Computed values

Zn2HgSSe2 (Imm2, No. 44); DFT-PBEsol; compression modulus 63 GPa